First-principles data

HSE06 gives Pb3Al4O9 (Cmm2) a formation energy of -2.29 eV per atom.